{"compound": "m-ZrO₂", "system": "substitutional S on the O site (SO), charge +3, spin 1/2, on the O site with 3 Zr at a mean 2.09 Å, about C1 symmetry, nucleus: Zr with 7 O at 2.02 to 2.38 Å, 3.46 Å from the atom with the most spin", "method": "DD-PBE0 on HSE06 geometries", "remark": "this charge is never the stable one", "e²qQ/h (⁹¹Zr) [MHz]": 35.7, "∫(ρ↑ − ρ↓) dV over the atom's Voronoi cell [electrons]": 0.007}
{"compound": "HfZrO4", "space_group": "Pc", "system": "F on O's site next to La on Hf's site, polar orthorhombic phase, Hf and Zr in alternate (001) planes, charge +1, spin 1/2, on the O site with 1 Hf and 2 Zr at a mean 2.11 Å, about C1 symmetry, nucleus: Zr with 7 O at 2.01 to 2.35 Å, 2.11 Å from the atom with the most spin", "method": "DD-PBE0 on HSE06 geometries", "remark": "a lower, rearranged state exists", "e²qQ/h (⁹¹Zr) [MHz]": -16.1, "∫(ρ↑ − ρ↓) dV over the atom's Voronoi cell [electrons]": -0.011}
{"compound": "baddeleyite-type HfO₂", "system": "defect pair of substitutional S on the O site and substitutional Zr on the Hf site (SO–ZrHf), charge -1, spin 1/2, on the O site with 3 Hf at a mean 2.08 Å, about C1 symmetry, nucleus: Zr with 6 O at 2.18 to 2.28 Å and 1 S at 2.40 Å, part of the defect and with the most spin", "method": "hybrid DFT (HSE06)", "remark": "not checked against measurements", "e²qQ/h (⁹¹Zr) [MHz]": 26.9, "electric field gradient asymmetry parameter": 0.78}
{"compound": "wurtzite AlN", "space_group": "P63mc", "system": "Mg on Al's site next to Zr on Al's site, charge -1, spin 1/2, about Cs symmetry, nucleus: Zr with 5 N at 1.99 to 2.73 Å, part of the defect and with the most spin", "method": "DD-PBE0 on HSE06 geometries", "remark": "not checked against measurements", "e²qQ/h (⁹¹Zr) [MHz]": -26.0}
{"compound": "alpha-quartz SiO₂", "system": "defect pair of substitutional Zr on the Si site and Cu in an interstitial position (Zr_Si–Cuᵢ), charge 0, spin 1/2, about C1 symmetry, nucleus: Zr with 4 O at 1.93 to 2.00 Å and 1 Cu at 2.61 Å, part of the defect, 2.61 Å from the atom with the most spin", "method": "hybrid DFT (HSE06)", "remark": "not checked against measurements; this charge is never the stable one", "e²qQ/h (⁹¹Zr) [MHz]": 31.3, "electric field gradient asymmetry parameter": 0.72}
{"compound": "zircon-type ZrSiO₄", "system": "defect pair of substitutional F on the O site and substitutional P on the Si site (FO–PSi), charge -1, spin 1/2, about C1 symmetry, nucleus: Zr with 1 F at 2.10 Å and 7 O at 2.17 to 2.33 Å, 3.47 Å from the atom with the most spin", "method": "hybrid DFT (HSE06)", "remark": "not checked against measurements; this charge is never the stable one", "e²qQ/h (⁹¹Zr) [MHz]": -33.1, "electric field gradient asymmetry parameter": 0.83}